[DFT (PBEsol)] GaAs (space group F4̄3m), ordered alloy with C on 1 of 8 Ga sites, charge-neutral Ga₇CAs₈ cell with F4̄3m symmetry, under [111] uniaxial tensile stress, remaining stresses zero: true stress in tension at 22.5% strain = 9.84 GPa, true stress in tension at 25% strain = 8.26 GPa
[r2SCAN + a Boltzmann size-effect model] Pd5AgP (space group P4/mmm), (001) top surface, current in that plane and perpendicular to [100], single crystal with fully diffuse surfaces (remark: not checked against measurements; its bulk resistivity comes from a calculation that missed its lab check): line resistivity at 295 K (5 nm CD, aspect ratio 1) = 32.9 μΩ·cm, line resistivity at 295 K (10 nm CD, aspect ratio 1) = 20.8 μΩ·cm, line resistivity at 295 K (20 nm CD, aspect ratio 1) = 14.6 μΩ·cm
[CCSD(T)//ωB97X-D3(BJ)] the gas-phase protolysis RhCl(CO)2 + (CH3)2NNH2 → Rh(CH3N(CH3)NH)(CO)2 + HCl (remark: the same calculation in ωB97M-V missed its lab check on transition metals' reaction enthalpies): ΔH of reaction at 298 K = -34.9 kJ mol⁻¹
[ωB97M-V//ωB97X-D3(BJ)] vapor-phase elimination of atomic Cl from SiCl₃(NSi₂H₆) to give SiCl₂(NSi₂H₆) (remark: not checked against measurements): BDE(0 K) = 4.86 eV
[optB88-vdW//rev-vdW-DF2] the reaction Mo(OH)* + H* → Mo* + H2O* on Mo(111) (remark: this method puts whole depositions too far uphill): ΔE_rxn (species adsorbed separately) = 1.43 eV
[r2SCAN + Boltzmann transport with a constant mean free path] LaRhIn₂ (space group Cmcm), r²SCAN geometry, a < c < b setting (remark: not checked against measurements): transverse Lorentz-force magnetoresistance Δρ/ρ (mean over three axes, B × MFP = 100 T nm) = 1.7 %, transverse Lorentz-force magnetoresistance Δρ/ρ (mean over three axes, B × MFP = 1000 T nm) = 41 %, relative resistivity change from orbital motion in a longitudinal magnetic field, averaged over three axes at Bℓ = 100 T nm = 0.76 %, relative resistivity change from orbital motion in a longitudinal magnetic field, averaged over three axes at Bℓ = 1000 T nm = 19 %
[r2SCAN+rVV10] bare Si(100), with buckled dimers (p(2×2)), etch step COF2(g) → COF (on 2 Si) + F (on 1 Si) (COF2 breaking its C-F bond), 1.18 nm² cell (remark: not checked against measurements): energy of adsorption before the reaction step (negative if bound) = -1.61 eV, reaction energy ΔE_r from the isolated reactants to the product = -3.12 eV
[DFT (LDA)] superlattice built from repeated rutile TiO₂/ZrO₂ (110) bilayers, 1 and 1 cation planes in turn, stress-free, space group Pc, the ideal rutile cell's axes a ≤ b (remark: the same calculation in r2SCAN+rVV10 missed its lab check; the cell is polar, so this may be a frozen ferroelectric's response; undoped rutile TiO2 comes out much too soft): soft-mode frequency (E ∥ a) = 166 1/cm, soft phonon frequency for polarization along b = 166 1/cm, soft-mode frequency ω_s in the c direction = 65 1/cm, fraction of the a-axis ionic permittivity due to the soft mode = 0.44, ratio of the soft-mode dielectric strength to the ionic permittivity along b = 0.44, soft-mode fraction of the ionic dielectric tensor component ε_ion,cc = 0.61
[HSE06-D3(BJ)//r2SCAN+rVV10 with a ωB97M-V cluster correction] α-cristobalite SiO2(101) with 4.9 NH2 per nm², etch step (*O)3Si(NH2) + HF(g) + NH3(g) → (*O)2SiF(NH2) + *OH + NH3(g) (HF breaking the Si-O back bond, with NH3 as the proton's relay), simulation cell of 1.63 nm² (remark: r2SCAN+rVV10 missed its lab check on barriers; a better way to the gas may need less; the surface is metastable, as it has a lower form): largest forward energy span between any two states of the reaction profile, including desorption = 1.27 eV
[DFT (PBEsol)] a 2-atom Cu cluster on TiN(111), with a full layer of O in the places of the next N, and H on one O in three, lowest form found, unreacted with the surface (remark: the same calculation in r2SCAN+rVV10 missed its lab check; the intact adatom is only metastable; an idealized termination): energy released per atom when isolated adatoms aggregate into the cluster (positive if exothermic) = 0.69 eV, dissociation energy for loss of one atom as an isolated adatom = 1.37 eV
[transition-state theory with Eckart tunneling on PW6B95-D3(BJ)//ωB97X-D3(BJ)] addition channel of the gas-phase WOCl₄ + N₂H₄ reaction leading to W(NH₂NH)(OH)Cl₄ (remark: not checked against measurements; may be far slower at low pressure): log10 k_HPL at 100 °C (k in cm³/molecule/s) = -20.2, log10 k_HPL at 200 °C (k in cm³/molecule/s) = -19.3, log10 k_HPL at 300 °C (k in cm³/molecule/s) = -18.6, log10 k_HPL at 400 °C (k in cm³/molecule/s) = -18.0
[RPBE//rev-vdW-DF2] SiCl₃CH₃* → CH₃* + SiCl₃* on Si-terminated PtSi(011) (b < a < c): E_a,app (from the gas-phase reactant) = 2.10 eV
[DD-RSH-CAM] ferroelectric orthorhombic HfO₂, Cu interstitial (Cuᵢ) (remark: a lower state may be missing; the carriers may be the host's own; less sure for a partly filled d or f shell; this method missed its lab check): ε(+2/+1) − E_v = 3.46 eV, E_c − ε(+2/+1) = 3.65 eV, ε(+1/-1) − E_v = 5.57 eV, E_c − ε(+1/-1) = 1.53 eV
[r2SCAN+rVV10] uncovered (0001) surface of beta-phase Si₃N₄, etch step SF4(g) → 3 F (each on 1 Si) + SF (on 1 N), with the surface's Si-N parted (SF4 breaking its S-F bond), simulation cell of 1.50 nm² (remark: the surface is metastable, as it has a lower form): slab HOMO energy vs. vacuum before the reaction step = -6.21 eV, energy of the lowest unoccupied state of the initial slab, referenced to vacuum = -3.34 eV, μ_⊥(products adsorbed) − μ_⊥(initial surface) per cell, positive toward the vacuum = 0.03 e Å
[DFT (r2SCAN)] amorphous 4:1:1 indium-gallium-zinc oxide, O atom (bonded to 3 In and 1 Zn; 3.42 Å from the defect) at an O vacancy holding one H (charge -1; as H on metal; the missing O was bonded to 3 In and 1 Zn; nearest metals Ga at 1.7 Å, In at 1.7 Å, In at 2.5 Å, In at 2.9 Å and Zn at 3.2 Å) (remark: such values missed their lab check; a learned potential made the glass; metals trap two of the electrons, and in HSE06 such forms are almost never as stable as charge +1): C_Q (e²qQ/h) of ¹⁷O = 2.19 MHz, electric field gradient asymmetry parameter = 0.82
[PBE0-D3(BJ)//ωB97X-D3(BJ)] the gas-phase dissociative ionization e⁻ + InCl(NH3) → In(NH3)⁺ + Cl + 2 e⁻ (remark: not checked against measurements): thermochemical threshold E_th(0 K) = 9.47 eV